Calculated properties

At the HSE06 on r²SCAN+rVV10 geometries level, polar orthorhombic (Pca21) Hf0.5Zr0.5O2 with Er on 6.25% of the cation sites and compensating vacancies on 1.56% of the O sites ((111) film at 0% biaxial strain, one quasi-random Hf15Zr15Er2O63 cell, uniform polarization reversal through the tetragonal structure) (remark: not checked against measurements) shows a ferroelectric switching energy barrier of 47.1 meV per formula unit. According to PBEsol ΔSCF on r²SCAN+rVV10 geometries, a C atom (bonded to 3 H and C, and to Hf of the surface; one of 2 alike) of intact adsorbed ZnEt2 on bare monoclinic HfO2(001) (coverage 0.95 per nm²) (remark: its lab check passed, but had no case like this; the surface is metastable, as it has a lower form) has an E<sub>B</sub>(C 1s) (adsorbate-free surface E<sub>vac</sub> = 0, calibrated to one experimental line) of 290.57 eV. According to r²SCAN+rVV10, the band of the rock of NH2 bonded to Si (the higher in wavenumber of 2 such; 2 modes per cell) at the reacting site after the step N-H* + MoCl5 → N-MoCl4* + HCl on NH<sub>2</sub>/NH-terminated β-Si<sub>3</sub>N<sub>4</sub>(0001) (6.0 NH<sub>2</sub> nm⁻², 6.0 NH nm⁻²) (A<sub>cell</sub> = 1.5 nm²) (remark: such values missed their lab check in r2SCAN+rVV10; other bonds also changed, which the equation doesn't show; the product may have lower forms) has a lowest harmonic normal-mode frequency within the band of 907 cm⁻¹ and a position of the band's highest-lying mode in the harmonic approximation of 911 cm⁻¹. At the transition-state theory on HSE06-D3(BJ)//r²SCAN+rVV10 level, the reaction CH3* → CH2* + H* (decomposition of an adsorbed fragment; the group's H moves to a surface C atom that is bonded to its site) at two bonded surface atoms (C-CH3 and bare C) on diamond(110) that is otherwise H-covered (lateral cell size 1.07 nm²) (remark: r2SCAN+rVV10 missed its lab check on barriers) shows a decadic logarithm of the unimolecular rate constant in s⁻¹ for barrier crossing at 700 °C of 4.9, a decadic logarithm of the unimolecular rate constant in s⁻¹ for barrier crossing at 900 °C of 6.3 and a decadic logarithm of the unimolecular rate constant in s⁻¹ for barrier crossing at 1100 °C of 7.3. At the r²SCAN level, one C atom captured by the N monovacancy in Ti<sub>2</sub>AlN in No. 194 (remark: not checked against measurements; the lowest interstitial has a host atom off its site, which may take a high barrier to reach; in the undisturbed crystal it would dissolve less, bind to vacancies more strongly and perhaps move faster) shows a base-10 logarithm of the number of vacancies per host atom needed to bind half of the carbon atoms at 100 °C of -48.7, a base-10 logarithm of the number of vacancies per host atom needed to bind half of the carbon atoms at 400 °C of -26.9 and a base-10 logarithm of the number of vacancies per host atom needed to bind half of the carbon atoms at 800 °C of -16.8. According to harmonic transition-state theory on RPBE//rev-vdW-DF2, the reaction (Cp)* → cyclo[CCHCHCHCH]* + H* on Al-terminated D023-ZrAl3(110) has a log10 of the forward rate constant in s⁻¹ at 200 °C of -0.5, a log10 of the forward rate constant in s⁻¹ at 300 °C of 1.8, a log10 of the forward rate constant in s⁻¹ at 400 °C of 3.4 and a log10 of the reverse rate constant in s⁻¹ at 300 °C, per site at unit coverages of 3.4. At the harmonic transition-state theory on rev-vdW-DF2 level, the reaction Ru(C2H5)Cp(CO)2* → Ru(C2H5)(CO)2* + (Cp)* on Ru(0001) precovered with 7.5 CO per nm² (1.59 nm² cell) (remark: this method missed its lab check on clean surfaces' barriers; DFT didn't follow the whole path; may be too fast, as any rise to the separated fragments isn't counted) shows a log10 of the forward rate constant in s⁻¹ at 200 °C of -3.6, a log10 of the forward rate constant in s⁻¹ at 300 °C of -0.6, a log10 of the forward rate constant in s⁻¹ at 400 °C of 1.5 and a base-10 logarithm of the reaction probability per incident gas molecule at 300 °C, if not blocked by the layer of 0.0. At the harmonic transition-state theory on optB88-vdW//rev-vdW-DF2 level, the surface reaction CH<sub>3</sub>NC(CH<sub>3</sub>)NC(ads) + O(ads) → CH<sub>2</sub>NC(CH<sub>3</sub>)NC(ads) + OH(ads) on Co(0001) (remark: the same calculation in rev-vdW-DF2 missed its lab check on barriers) shows a common logarithm of the rate constant of the forward reaction in s⁻¹ per site, at 200 °C and unit coverages of -1.7, a common logarithm of the rate constant of the forward reaction in s⁻¹ per site, at 300 °C and unit coverages of 0.7, a common logarithm of the rate constant of the forward reaction in s⁻¹ per site, at 400 °C and unit coverages of 2.4 and a log10 of the reverse rate constant in s⁻¹ at 300 °C, per site at unit coverages of 4.9. At the RPBE ΔSCF on r²SCAN+rVV10 geometries level, an N atom (bonded to 2 H and C, and to Cu of the surface) of intact adsorbed aniline on uncovered (100) face of copper (areal coverage of 0.99 per square nanometer) (remark: its lab check passed, but had no case like this) shows a binding energy of the N 1s photoemission line (zero at the Fermi level, calibrated using one measured line) of 400.50 eV. At the r²SCAN level, a Ga–K defect pair (Ga<sub>Si</sub>–K<sub>i</sub>) in α-quartz silica (charge-state-specific ground-state geometry) (remark: depends on the cell's size; not checked against measurements) shows a pressure derivative of the (+1/0) level position above the valence-band maximum of 25 meV/GPa and a pressure coefficient of the depth of the (+1/0) charge transition level below the conduction band edge of 68 meV/GPa. At the r²SCAN level, V_O near the a-HfO<sub>2</sub>/a-SiO<sub>2</sub> interface, model 2 (1.0 Å into the amorphous HfO2 from interface 1, total charge 0, reaction: the O vacancy + H2 → 2 H on its cations) (remark: one path at one site in one model; the H2 is bound to the site; the start is hardly a minimum; not checked against measurements) shows an energy of the reaction-path starting point relative to the neutral site and H<sub>2</sub> at infinite separation of 0.50 eV. At the B2GP-PLYP-D3(BJ)//ωB97X-D3(BJ) level, gaseous Co(iPr-amd)2 (name: bis(N,N'-diisopropylacetamidinato)cobalt) (remark: not checked against measurements; the double hybrid and the other functionals disagree; spin-contaminated; an electronic state is unsure; the ion is at best metastable) shows an adiabatic electron affinity EA_ad of -1.03 eV and a VDE of the anion of -0.37 eV. According to r²SCAN+rVV10//rev-vdW-DF2, the reaction chd* → cyclo[CH2CHCHCHCHCH]* + H* on Rh(111) precovered with 11.9 H per nm² (1.01 nm² cell, chd: 1,3-cyclohexadiene) (remark: the same calculation in rev-vdW-DF2 missed its lab check on clean surfaces' barriers; the slab's lower magnetic state isn't used; the clean surface's value is doubtful) has an E<sub>TS</sub>(covered) − E<sub>TS</sub>(clean), both relative to the gas phase of 0.65 eV. At the r²SCAN+rVV10 level, initially bare a-InGaZnO<sub>4</sub> with 12.0 HCl adsorbed per nm² (A = 1.16 nm² per surface cell) (remark: a rebuilt layer, which a real surface needn't reach; one patch of a glass that a learned potential made) shows an initial-state mean Bader charge of the surface zinc atoms that go on to bond 2 added Cl of 1.28 e, an avg. Bader partial charge, surface Zn carrying 2 added Cl, after modification of 1.28 e, an avg. Zn-O back bond length, surface before modification, intact bonds, surface Zn with 2 added Cl of 1.825 Å and a final mean length of surviving Zn–O back bonds at surface Zn coordinated by 2 added Cl of 1.989 Å. According to r²SCAN+rVV10, polar orthorhombic (Pca21) ZrO<sub>2</sub> with Zn on 6.25% of the cation sites and W on 6.25% of the cation sites (zero external stress, single Zr<sub>28</sub>Zn<sub>2</sub>W<sub>2</sub>O<sub>64</sub> SQS cell, concerted ferroelectric switching via tetragonal geometry) has a volume per cation at the transition state of 33.83 Å^3 and a computed band gap E<sub>g</sub> (at the transition state) of 3.13 eV. According to r²SCAN+rVV10, a surface Mo atom (bonded to 10 Mo, and to O of the adsorbate; 0.1 Å above the adsorbate-free surface's top heavy atom; one of 2 alike) beside intact adsorbed Cr(CO)6 on uncovered (110) face of molybdenum (areal coverage of 0.89 per square nanometer) has a min. Mo-Mo bond distance of 2.65 Å, a largest bonded Mo–Mo distance of 3.25 Å and a length of the Mo-O bond to the adsorbed species of 2.27 Å. According to r²SCAN-D4/SMD//B3LYP-D4, the reaction of the SiO<sub>2</sub> model cluster Si(OSiH<sub>3</sub>)(OH)<sub>2</sub>-OH with two molecules of HF in water that breaks the Si–O bond (associative mechanism, not the lowest pathway located, 3 additional explicit waters, preformed etchant complex at 1 mol/L) (remark: this method missed its lab check) has a largest free energy barrier at 25 °C measured from the reactants or any preceding minimum of 59.4 kJ mol⁻¹. According to ωB97X-D3(BJ), the transition state of the gas-phase protolysis Mo(CH3O)Cl4 + CH3OH → Mo(CH3O)2Cl3 + HCl (doublet path) has a r_H–Cl (forming bond) of 1.42 Å and a MBO(H···Cl) for the bond being formed of 0.68. According to LAK on r²SCAN geometries, anatase TiO<sub>2</sub>:W (I41/amd) with W_Ti on 3.12% of Ti sites, 9.1×10²⁰ cm⁻³ (periodic dopants in charge state q = 0, undoped lattice parameters from r2SCAN, w/o SOC) (remark: not checked against measurements) has a dopant-induced energy shift of the lowest level arising from conduction-band-edge splitting in the majority-spin channel of -0.068 eV, a spectral weight carried by the lowest component of the split majority-spin conduction band edge of 86 %, a doping-induced shift of the second-lowest sublevel of the split conduction band edge (majority spin) of 0.230 eV and a spectral weight of level 2 (second-lowest in energy) of the split conduction band edge, majority spin of 12 %. At the r²SCAN level, Al-site-doped AlSb (F-43m) with 2.7×10²⁰ Cd atoms per cm³ (1.56% of that sublattice) (without spin-orbit coupling, r2SCAN+rVV10 cell size and shape kept as before doping, periodically spaced neutral dopants) (remark: not checked against measurements) shows a rigid-band Fermi energy measured downward from the valence band edge of the dopant-free host at matched hole density of 0.110 eV and a g(E<sub>F</sub>) of the undoped host in the rigid-band model at equal hole concentration of 3.7e+21 per eV per cm³. According to r²SCAN with half a core hole, an O atom (neighbours Ga at 1.83 Å (which has 4 O), Ga at 1.89 Å (4 O), Ga at 1.92 Å (4 O); 2.22 Å from the defect) at an O vacancy (charge +2; the missing O was bonded to 3 Ga; nearest metals Ga at 2.0 Å, Ga at 2.1 Å, Ga at 2.2 Å, Ga at 2.9 Å and Ga at 3.5 Å) in amorphous In-Ga-Zn oxide (In:Ga:Zn = 1:4:1) (remark: such values missed their lab check; a learned potential made the glass; includes a lasting rearrangement of the glass) has an O K-edge NEXAFS onset shift referenced to the same atom without the defect of -0.10 eV and an O K-edge absorption centroid shift relative to the same atom without the defect of -0.03 eV. According to rev-vdW-DF2, Mo((CH3)3CN)2(HN(CH3)2)(NH) adsorbed on Mo/N-terminated β-Mo2N(001) has a change in work function due to adsorption of one adsorbate per 1.62 nm² of -1.16 eV. At the detailed balance with unit sticking on r²SCAN+rVV10//rev-vdW-DF2 level, Al(C2H5)Cl2 adsorbed on Al-terminated NiAl(100) (remark: the same calculation in rev-vdW-DF2 missed its lab check on binding energies) shows a log10 of the desorption rate constant in s⁻¹ at 200 °C of -11.4, a log10 of the desorption rate constant in s⁻¹ at 300 °C of -6.4 and a log10 of the desorption rate constant in s⁻¹ at 400 °C of -2.9. According to HSE06, interstitial H next to interstitial O in zinc-blende SiGe in F-43m (an ordered alloy, net spin 0 μB at charge +1 and 1 μB at charge 0, in a metastable form at charge 0) (remark: one charge is never the lowest (negative U); one charge would lose its carrier to a band; depends on the cell's size; such values missed their lab check) has a spectral width of the emission at T = 0 K (h⁺ capture, initial q = 0) of 0.06 eV. At the harmonic transition-state theory on rev-vdW-DF2 level, the reaction Ti(CH3)2(Cp)* → Ti(CH3)2* + (Cp)* on N/Ti-terminated TiN(100) (remark: this method missed its lab check on barriers; the saddle has no imaginary mode on a rigid slab) shows a log10 of the forward rate constant in s⁻¹ at 200 °C of -3.1, a log10 of the forward rate constant in s⁻¹ at 300 °C of -0.1, a log10 of the forward rate constant in s⁻¹ at 400 °C of 2.1 and a log10 of the reverse rate constant in s⁻¹ at 300 °C, per site at unit coverages of 8.5. At the r²SCAN-D4//ωB97X-D3(BJ) level, the gas-phase protolysis TiF4 + PH3 → Ti(PH2)F3 + HF (remark: the same calculation in ωB97M-V missed its lab check on activation energies; the saddle lies below the separated products) shows an enthalpic barrier at 298 K from infinitely separated reactants along the singlet reaction path of 140.5 kJ mol⁻¹. According to G0W0@ωB97X-D3(BJ)//ωB97X-D3(BJ), gaseous Hf(OMe)4(py) (name: tetramethoxo(pyridine)hafnium) (remark: not checked against measurements) has a negative of the energy of occupied level 1 relative to vacuum, counted from the highest, degenerate levels grouped of 9.4 eV, a negative of the energy of occupied level 2 relative to vacuum, counted from the highest, degenerate levels grouped of 9.8 eV, a negative of the energy of occupied level 3 relative to vacuum, counted from the highest, degenerate levels grouped of 10.1 eV, a negative of the energy of occupied level 4 relative to vacuum, counted from the highest, degenerate levels grouped of 10.1 eV, a negative of the energy of occupied level 5 relative to vacuum, counted from the highest, degenerate levels grouped of 10.5 eV and a negative of the energy of occupied level 6 relative to vacuum, counted from the highest, degenerate levels grouped of 11.1 eV. According to HSE06 on r²SCAN geometries, an O atom (bonded to 4 In; 3.81 Å from the defect) at two interstitial H from a split H2 (charge 0; as one H on metal and a hydroxyl; the metals nearest to either H are In at 1.9 Å, In at 2.0 Å, In at 2.5 Å, In at 2.6 Å and In at 2.7 Å) in amorphous phase of In-Ga-Zn-O with 10:1:1 cation stoichiometry (remark: such values missed their lab check; a learned potential made the glass) has an electric quadrupole coupling constant C_Q of the O-17 nucleus of 3.36 MHz. At the PBEsol on HSE06 geometries level, Ir on Ga's site in wurtzite GaN in P63mc (charge 0, spin 1, about Cs symmetry) shows a sum of Ga atomic spin populations of 0.18 electrons, a sum of Ir atomic spin populations of 1.10 electrons and a sum of N atomic spin populations of 0.73 electrons. At the PBEsol on r²SCAN+rVV10 geometries level, a freestanding ZrO<sub>2</sub> membrane with (111) faces and 6 cation layers, derived from the polar oIII polymorph (Pca2_1) (polar axis c, with 1 × (OH⁻ added on the positive face and H⁺ added on the negative face), doped with 1 Ge for Zr per 46 Å² cell, dopants in the outermost cation layer at the polarization's positive face) (remark: not checked against measurements) shows a reaction energy for Ge doping that consumes rutile GeO<sub>2</sub> and yields monoclinic ZrO<sub>2</sub> of 0.373 eV per Ge. According to r²SCAN+rVV10, tetragonal (P42/nmc) ZrO2 with Mg on 6.25% of the cation sites and compensating vacancies on 3.12% of the O sites (clamped to the polar phase's (111) plane at +2% biaxial strain, in its own lowest orientation, one quasi-random Zr30Mg2O62 cell) (remark: this method missed its lab check; the tetragonal cell is distorted, and is tetragonal only on average) has a relative phase energy with the monoclinic film taken as zero of -24.6 meV per formula unit. At the r²SCAN+rVV10//rev-vdW-DF2 level, AlH<sub>3</sub>/Pt(111) (remark: the same calculation in rev-vdW-DF2 missed its lab check) shows an adsorption energy (negative values indicate binding) of -4.20 eV and a formation energy relative to Al(s) and H<sub>2</sub>(g) of -2.65 eV.